DFT results

With DFT-r2SCAN, we obtain for HfMoTc2 (space group Fm-3m) a surface energy of the lowest termination of the easiest face of 2.73 J/m² and a work function of the lowest termination of the easiest face of 4.44 eV.
With DFT-r2SCAN, we obtain for U3Pt3Sn4 (space group I-43d) a volume of 23.5 Å³ per atom.
With DFT-r2SCAN, we obtain for Mn4Fe3Al(112) (space group Pmmm) a surface energy of 1.92 J/m².
Calculations on ScInTe3 (space group P3m1) (elements: metals) with r2SCAN+rVV10 yield an energy of the cheapest swap of two unlike atoms of 1.23 eV.